Simulation summary

According to r²SCAN, Al3Cu2RhScZr2 [Amm2, no. 38] has a density of 5.909 g/cm³, a mean distance to the nearest neighbour of 2.591 Å, a lattice constant a of 4.098 Å, a lattice constant b of 11.23 Å, a lattice constant c of 6.573 Å and a mean distance from Zr to its 15 nearest neighbours of 3.081 Å. At the rMS-RPBEl level, Pb3PdBa [Fmm2, no. 42] shows a density of states within about 0.4 eV of the Fermi level of 0.385 states/eV per atom. At the PBEsol level, the (001) surface plane of AlGa2InO6 [C2/c, no. 15] (slab thickness = 10.4 Å) shows a calculated band gap of 1.53 eV. According to LDA, the neutral point defect Va(Se) (site 1 of 3) in Sn2Pb4Se3Te3 [P1, no. 1] (supercell size: 24 atoms, reference: pure elements) (remark: doubtful: it includes the strain energy of another functional's geometry) has a formation energy of 2.52 eV. At the r²SCAN+D3(BJ) level, an ultrathin sheet of hafnium(IV) telluride [R-3m, no. 166] (1 layer thick) shows a density of states within about 0.2 eV of the Fermi level of 0.192 states/eV per atom. At the HSE12s level, La3Te2S [P-3m1, no. 164] shows a density of states within about 0.2 eV of the Fermi level of 0.557 states/eV per atom. According to r²SCAN, ZnAuNi2 [P4/mmm, no. 123] has a lattice constant a of 3.761 Å and a lattice constant c of 3.627 Å. According to PET-OMat-S (machine-learned potential), the neutral point defect Va(Al) in AlFe2Mn [F-43m, no. 216] (supercell size: 32 atoms, reference: pure elements) has a formation energy of 2.25 eV. According to r²SCAN, the neutral point defect Va(Si) (site 5 of 13) in Sn3Si13 [Cm, no. 8] (supercell size: 32 atoms, chemical potential limit: Si-rich) (remark: doubtful) has a formation energy of 1.88 eV. At the r²SCAN level, the point defect P(S) (site 1 of 3) in a sheet of AlInS3 (1 out of 24) (remark: doubtful) shows an ionization energy of 6.71 eV. At the PBEsol level, a neutral Fe-on-Cr antisite in Mn2Cr3FeO8 [R-3m] (28-atom cell, from the pure elements) shows a formation energy of 1.74 eV. At the r²SCAN+rVV10 level, a neutral N interstitial in Mg14MnGa [P-6m2] (48-atom cell, from the pure elements) (remark: doubtful: it includes the strain energy of another functional's geometry) shows a formation energy of -1.70 eV. At the PBEsol level, the (110) surface plane of W5Ta4Ti [P4/mmm, no. 123] (slab thickness = 4.5 Å) shows a calculated band gap of 0.00 eV. According to r²SCAN, the (100) surface plane of Ir4Ru [I4/m, no. 87] (slab thickness = 15.1 Å) has a work function of 5.11 eV. According to HSE06, the neutral point defect Va(In) (site 6 of 7) in In7NP3As3 [Imm2, no. 44] (28-site supercell) (remark: doubtful: the moment doesn't fit the electron count, so bands are partly filled on this k-mesh) has a calculated gap between filled and empty levels of 0.000 eV, a net spin moment of the cell of 2 μB and a largest spin moment on one atom of 0.616 μB. According to r²SCAN, a neutral Nb-on-Al antisite (next to 6 Al and 8 Ru) in Nb2Ru7Al5 [P2/m] (28-atom cell) has a mean outward shift of the defect site's first shell of neighbours of 0.019 Å and a largest shift of a host atom of 0.051 Å. According to PBEsol, Ta2V6Pd [Immm] has a volume of 14.1 Å³ per atom. At the HISS level, the (110) surface plane of NbRuO4 [I4_1md, no. 109] (slab thickness = 4.8 Å) shows a largest spin moment on one atom of 0.740 μB. At the r²SCAN+SOC level, the (100) surface plane of ZrHfCN [I-4m2, no. 119] (slab thickness = 6.9 Å) (remark: doubtful: it includes the strain energy of another functional's geometry) shows a surface energy of 1.69 J/m². At the LDA level, TiZrSSe3 [P1, no. 1] shows a density of states within about 0.4 eV of the Fermi level of 0.258 states/eV per atom. At the r²SCAN level, the (101) surface of YScAs [P4/nmm] (3.6 Å film) shows a density of states within about 0.2 eV of the Fermi level of 1.307 states/eV per atom. At the r²SCAN level, the neutral point defect Va(Sn) (site 2 of 4) in Sn5Ge7 [P2, no. 3] (24-site supercell) shows a density of states within about 0.4 eV of the Fermi level of 0.251 states/eV per atom. According to PBEsol, the point defect Se(As) in Li2KAs [R-3m, no. 166] (1 out of 16) (remark: doubtful) has a net spin moment of the cell of 0.000 μB and a largest spin moment on one atom of 0.000 μB. At the mBEEF level, Cu2Ag [P3_112, no. 151] shows a density of states within about 0.2 eV of the Fermi level of 0.238 states/eV per atom.